Computed values

r²SCAN run on TiOF2 in C2/m, monoclinic, window: 120 400 finished: position of the strongest Raman peak between 120 and 400 cm⁻¹ = 149 cm-1, differential Raman cross-section per unit volume of the most intense peak between 120 and 400 cm⁻¹ = 334.0 10⁻⁹ per cm and steradian, combined scattering efficiency of all Raman peaks from 120 to 400 cm⁻¹ (longitudinal optical phonons omitted) = 1074.9 10⁻⁹ per cm and steradian, contribution of the strongest Raman mode between 120 and 400 cm⁻¹ to the total peak area above 50 cm⁻¹ (without longitudinal optical modes) = 21 %, highest zone-centre vibrational wavenumber excluding the longitudinal-optical (LO) shift = 772 cm-1
r²SCAN+U run on lithium cobalt oxide LiCoO2 in R-3m, rhombohedral finished: calculated lowest direct bandgap = 2.70 eV